Calculated properties

DFT-PBEsol predicts that the tetragonal CoPt4Zn (110) surface (P4/mmm) (film thickness 7.7 Å) has a density of states within about 0.2 eV of the Fermi level of 0.943 states/eV per atom, a spin polarisation near the Fermi level of -31.36 % and a largest spin moment on one atom of 2.037 μB.
r²SCAN+rVV10 gives tetragonal Mg2Rh2Al (P4/mbm) a density of states within about 0.2 eV of the Fermi level of 0.248 states/eV per atom.
DFT-HSE06 predicts that the tetragonal BaRhPtIn2 (100) surface (P4/nmm) (film thickness 4.6 Å) has a density of states within about 0.2 eV of the Fermi level of 0.389 states/eV per atom.
DFT-r2SCAN gives a (100) thin film of Ta7Mo (~9 Å thick ({110} of the parent cubic lattice)) a density of states within about 0.2 eV of the Fermi level of 1.085 states/eV per atom.
DFT (LDA) gives the orthorhombic InBi (010) surface (Pmmn) (film thickness 16.9 Å) a density of states within about 0.2 eV of the Fermi level of 0.462 states/eV per atom.
DFT-r2SCAN predicts that the hexagonal ZrNiGa (10-10) surface (P-62m) (film thickness 17.7 Å) has a density of states within about 0.2 eV of the Fermi level of 0.520 states/eV per atom.
SOGGA gives a (10-11) film of BaGa3 (about 7 Å thick) a density of states within about 0.2 eV of the Fermi level of 0.653 states/eV per atom.
HSE03 predicts that the tetragonal TiNb2Mo3 (110) surface (P4/mmm) (film thickness 9.0 Å) has a density of states within about 0.2 eV of the Fermi level of 0.847 states/eV per atom.
DFT (LDA) gives the orthorhombic SrMgGe3 (110) surface (Cmcm) (film thickness 8.5 Å) a density of states within about 0.2 eV of the Fermi level of 0.336 states/eV per atom.
DFT-HSE06 gives CaPd2Zn2 (I4/mmm) a density of states within about 0.2 eV of the Fermi level of 0.291 states/eV per atom.
BEEF-vdW gives monoclinic NbMo5 (C2/m) a density of states within about 0.2 eV of the Fermi level of 0.549 states/eV per atom.
DFT-r2SCAN predicts that tetragonal MnGaGe (I4/mmm) has a density of states within about 0.2 eV of the Fermi level of 0.522 states/eV per atom, a spin polarisation near the Fermi level of -20.49 % and a largest spin moment on one atom of 3.272 μB. When MnGaGe (Cu2Sb type, P4/nmm) is measured, the ordered moment is 1.66 μB (for Mn, M(I) site).
DFT (LDA) gives a (101) thin film of Pd2AgCu3 (approx. thickness: 8 Å, orientation: {310} (parent cubic basis), substitution: Ni for outermost Cu) a density of states within about 0.2 eV of the Fermi level of 0.783 states/eV per atom, a spin polarisation near the Fermi level of -51.77 % and a largest spin moment on one atom of 0.729 μB.
DFT-PBEsol gives hexagonal Ti3ZnN (P63/mmc) a density of states within about 0.2 eV of the Fermi level of 0.398 states/eV per atom, a shear modulus (Hill average) of 91.23 GPa, a Young's modulus (Hill average) of 226.9 GPa, an elastic constant C11 of 298.8 GPa, an elastic constant C12 of 75.49 GPa and an elastic constant C13 of 65.41 GPa.
r²SCAN+rVV10 gives the tetragonal MoRh2Co (100) surface (I4/mmm) (film thickness 5.6 Å) a density of states within about 0.2 eV of the Fermi level of 1.110 states/eV per atom, a spin polarisation near the Fermi level of -3.34 % and a largest spin moment on one atom of 2.127 μB.
DFT-PBEsol gives the tetragonal VPd3Cu2 (110) surface (P4/mmm) (film thickness 11.6 Å) a density of states within about 0.2 eV of the Fermi level of 0.856 states/eV per atom.